Calculated properties

MgCrPd14 (space group P4/mmm, tetragonal) | r2SCAN | mean atoms-in-molecules (AIM) basin volume for Mg 5.2 Å³ | mean atoms-in-molecules (AIM) basin volume for Cr 10.6 Å³ | mean atoms-in-molecules (AIM) basin volume for Pd 15.9 Å³
RaAc2MnS5 (space group I4/mcm, tetragonal) | r²SCAN+rVV10 shifted to the HSE06 gap | long-wavelength index of refraction 2.40 | electronic part of the relative permittivity (εel) 5.74 | index of refraction at 589 nm 2.53 | static electronic birefringence 0.020 | birefringence at a wavelength of 589 nm 0.034 | Abbe number 13
NbSb3(PO4)6 (space group R3, rhombohedral) | r2SCAN | B/G ratio 2.05 | vl 5.33 km s⁻¹ | transverse speed of sound 2.90 km s⁻¹ | Debye velocity 3.23 km s⁻¹ | Debye temp. 401 K | minimum lattice thermal conductivity 1.1 W m⁻¹ K⁻¹
VTeSe4 (space group P-1, triclinic) | r²SCAN+rVV10 | modulus of elasticity in shear 13.2 GPa | Young modulus 33.5 GPa | transverse contraction ratio 0.27 | mass density 5.48 g/cm³ | incompressibility K 21.8 GPa | universal anisotropy index A^U 2.8